Calculated properties

MnTe2 (Pnnm) by r²SCAN -> Drude plasma energy ħΩ_p 1.33 eV, RMS Fermi velocity 3.58 ×10⁵ m/s, resistivity–mean free path product (ρλ) 112 ×10⁻¹⁶ Ω m², smallest principal plasma frequency 0.90 eV, highest plasma frequency ω$_{p}$ in any direction 1.52 eV, best-axis ρλ 90.2 ×10⁻¹⁶ Ω m²
Hf$_{4}$Bi$_{3}$S (Pmmn, orthorhombic) by r²SCAN+rVV10 -> Drude plasma energy ħΩ_p 3.00 eV, RMS Fermi velocity 4.72 ×10⁵ m/s, resistivity–mean free path product (ρλ) 27.0 ×10⁻¹⁶ Ω m², smallest principal plasma frequency 2.06 eV, highest plasma frequency ω$_{p}$ in any direction 3.46 eV, best-axis ρλ 20.9 ×10⁻¹⁶ Ω m²
CrMn$_{2}$Ru$_{5}$ (Cm, monoclinic) by r²SCAN -> Drude plasma energy ħΩ_p 3.47 eV, RMS Fermi velocity 2.64 ×10⁵ m/s, resistivity–mean free path product (ρλ) 12.6 ×10⁻¹⁶ Ω m², smallest principal plasma frequency 2.35 eV, highest plasma frequency ω$_{p}$ in any direction 4.15 eV, best-axis ρλ 8.82 ×10⁻¹⁶ Ω m²
LaPdSiN (P4/nmm, tetragonal) by r²SCAN -> Drude plasma energy ħΩ_p 3.92 eV, RMS Fermi velocity 4.81 ×10⁵ m/s, resistivity–mean free path product (ρλ) 16.6 ×10⁻¹⁶ Ω m², smallest principal plasma frequency 3.52 eV, highest plasma frequency ω$_{p}$ in any direction 4.11 eV, best-axis ρλ 14.9 ×10⁻¹⁶ Ω m²